amorphous HfO2 on amorphous In2O3, In atom (bonded to 5 O at 2.03 to 2.50 Å; 2.4 Å from the defect's centre; 3.1 Å into the amorphous In2O3 from the interface) at an O vacancy (charge 0; 1.3 Å into the amorphous In2O3 from the interface) in a stack | HSE06 (remark: one small model of the interface) | intrinsic-atomic-orbital (IAO) charge of In (ground state) 1.12 e